Calculated properties

When K0.5Bi0.5TiO3 (alloy, P4mm) is measured, the optical gap is 3.01 eV (ceramic, direct-gap Tauc plot, UV-visible Tauc plot).
Q: What does LDA give for KBiTi2O6 (I-42m)?
A: The calculated smallest direct gap is 2.106 eV.